Q: What does PBEsol give for a (0 1 0)-oriented surface of Al2GaIn2P5 (No. 8) (6.0 Å thick film)?
A: The ionisation energy is 5.41 eV.

Task: estimate the r2SCAN result for a (0 1 0)-oriented surface of Al3Ag (No. 166) (8.7 Å thick film).
Answer: WF 4.05 eV

Task: estimate the PET-OMat-S (machine-learned potential) result for SnNiCuAg (No. 216).
Answer: lowest ω_opt(Γ) (< 0 if imaginary) 124.1 cm-1

Q: What does rev-vdW-DF2 give for As4S4TeSe (No. 44)?
A: The m_e* is 0.61 mₑ.

Task: estimate the LDA result for a (1 1 0)-oriented surface of GaZn2Ni3 (No. 123) (7.9 Å thick film).
Answer: WF 4.88 eV

Q: What does r2SCAN+rVV10 give for a free-standing 2D crystal of Sn4HfS10 (No. 12) (1 ML) (remark: doubtful: the k-mesh, or the interpolation on it, may be too coarse)?
A: The m_e* is 0.75 mₑ.

Task: estimate the revPBE result for a (11-20)-oriented surface of GaCuOS (No. 156) (5.2 Å thick film) (remark: doubtful: it includes the strain energy of another functional's geometry).
Answer: surface energy γ -0.01 J m⁻²

Q: What does optB88-vdW give for Pd2HgTe3 (P-3m1)?
A: The average DOS within approximately ±0.4 eV of the Fermi level is 0.329 states/eV per atom.

Q: What does PBE give for AlGaS3 (No. 12)?
A: The cell length a is 15.53 Å, the unit cell dimension b is 3.657 Å and the cell parameter along the c axis is 7.059 Å.

Task: estimate the Tersoff (force field) result for a (10-10)-oriented surface of wurtzite zinc monoxide (No. 186) (11.4 Å thick film).
Answer: surface energy γ 0.59 J m⁻²

Q: What does vdW-DF-cx give for the (110) surface of LaBi2 (Cmce) (4.6 Å film)?
A: The calculated bandgap energy is 0.00 eV.

Task: estimate the revPBE result for a neutral Si-on-P antisite in chalcopyrite MgSiP2 (I-42d) (32-atom cell, from the pure elements) (remark: doubtful: it includes the strain energy of another functional's geometry).
Answer: E_f 2.15 eV